According to r2SCAN+rVV10, IrP3 (110) [Im-3] on top of Li2S (110) [Fm-3m] has a separation work of 1.10 J/m², a minimum atom–atom distance between film and substrate of 2.46 Å and a dipole potential step across the interface of 1.05 eV.
According to r2SCAN+rVV10, CdS (10-10) [P6_3mc] on top of Ge (111) [Fd-3m] has a separation work of 1.25 J/m², a minimum atom–atom distance between film and substrate of 2.38 Å and a dipole potential step across the interface of -0.15 eV.
At the r2SCAN+rVV10 level, YAg (110) [Pm-3m] on top of Zr5Al3C (10-10) [P6_3/mcm] shows a separation work of 2.49 J/m², a minimum atom–atom distance between film and substrate of 2.57 Å and a work function difference (YAg minus Zr5Al3C) of -1.19 eV.
According to r2SCAN+rVV10, HfO2 (001) [P4_2/nmc] on top of BN (0001) [P6_3/mmc] has a separation work of 0.33 J/m², a minimum atom–atom distance between film and substrate of 2.92 Å and a dipole potential step across the interface of 0.14 eV.
According to r2SCAN+rVV10, NdMg2 (111) [Fd-3m] on top of PtSi (100) [Pnma] has a separation work of 3.27 J/m², a minimum atom–atom distance between film and substrate of 2.64 Å and a work function difference (NdMg2 minus PtSi) of -1.83 eV.
At the r2SCAN+rVV10 level, InGaSb2 (100) [P-4m2] [zincblende (110)] on top of Si3Ge (112) [P-4m2] [diamond structure (110)] shows a separation work of 1.48 J/m², a minimum atom–atom distance between film and substrate of 2.39 Å and a dipole potential step across the interface of -0.50 eV.
According to r2SCAN+rVV10, Ca2Sn (001) [Pnma] on top of SrO (100) [Fm-3m] has a separation work of 0.63 J/m², a minimum atom–atom distance between film and substrate of 2.36 Å and a dipole potential step across the interface of 2.18 eV.
At the r2SCAN+rVV10 level, Sb2S3 (100) [Pnma] on top of SrH2 (100) [Pnma] shows a separation work of 0.39 J/m², a minimum atom–atom distance between film and substrate of 2.15 Å and a dipole potential step across the interface of 0.57 eV.
At the r2SCAN+rVV10 level, SnO2 (100) [P4_2/mnm] on top of La2O3 (110) [Ia-3] shows a separation work of 0.82 J/m², a minimum atom–atom distance between film and substrate of 1.95 Å and a dipole potential step across the interface of 1.94 eV.
According to r2SCAN+rVV10, R3m NiS(11-20) on Pnnm Zr2Se(100) has a separation work of 2.15 J/m², a minimum atom–atom distance between film and substrate of 2.41 Å and a work function difference (NiS minus Zr2Se) of 1.71 eV.
According to r2SCAN+rVV10, Al2O3 (01-12) [R-3c] on top of MnPS3 (001) [C2/m] has a separation work of 0.33 J/m², a minimum atom–atom distance between film and substrate of 2.97 Å and a dipole potential step across the interface of 0.23 eV.
At the r2SCAN+rVV10 level, Ti2O (10-10) [P-3m1] on top of La2BiO2 (103) [I4/mmm] shows a separation work of 2.43 J/m², a minimum atom–atom distance between film and substrate of 1.87 Å and a work function difference (Ti2O minus La2BiO2) of 0.15 eV.